C3Si5 (space group #160) by SCAN (remark: doubtful: it includes the strain energy of another functional's geometry) → formation energy from the elements 0.03 eV/atom
Pb3MgSe2Te2 (space group #160) by GGA-PBEsol → formation energy from the elements -0.57 eV/atom
B4NPAs2 (space group Pm) by r²SCAN → formation energy from the elements -0.10 eV/atom
Fe4CoNiB4 (space group #12) by LDA (remark: doubtful: it includes the strain energy of another functional's geometry) → formation energy from the elements -0.26 eV/atom
ScRhNi2 (space group #123) by HSE (remark: doubtful: it relaxed to a cell whose proportions differ from the given one's by over 8%) → formation energy from the elements -0.66 eV/atom
CsRbLi2Hg2Se4 (space group #35) by PBEsol+SOC (remark: doubtful: it includes the strain energy of another functional's geometry) → formation energy from the elements -0.87 eV/atom
Hf2SnZrSe8 (space group #156) by LDA (remark: doubtful: it includes the strain energy of another functional's geometry) → formation energy from the elements -1.11 eV/atom
TaNbPt2Au8 (space group #12) by SG4 → formation energy from the elements -0.10 eV/atom